Computed values

| Formula | Symmetry | System | Functional | Remark | Electron effective mass [electron masses] |
|---|---|---|---|---|---|
| La2O6ZnZr | No. 148 | - | DFT (LDA) | - | 1.96 |
| SnSi7C8 | P3m1 | +4.5% shear strain between [11-20] and [0001] | DFT (LDA) | - | 0.42 |
| AsClO4Y4 | No. 10 | +1% axial strain in the [010] direction | DFT-PBE | - | 0.71 |
| ordered In0.8Al0.2P0.6As0.4 | No. 160 | -1.6% isotropic strain within the (0001) plane | DFT-PBE | doubtful: the gap is so narrow that the bands may be inverted | 0.04 |
| SrCaZr2O6 | P4/mmm | - | mBJ | - | 0.61 |
| AlAsClCu | No. 160 | +1.2% isotropic strain within the (0001) plane | PBEsol+U | - | 0.20 |
| ordered ZrS0.5Se1.5 | No. 5 | keeping the Sn2SSe3 lattice | DFT-PBEsol | - | 1.14 |
| AgCrMn3O8 | No. 12 | - | DFT-PBE | - | 2.24 |
| AuCsO | No. 63 | - | rSCAN | - | 0.93 |
| BiCl12Cs4Ta | No. 166 | -1% isotropic strain within the (0001) plane | WC | doubtful | 3.94 |
| AlGaN5Y3 | No. 8 | - | DFT-PBEsol | - | 0.33 |
| CdZnTe2 | P-4m2 | - | PBE+D4+SOC | - | 0.06 |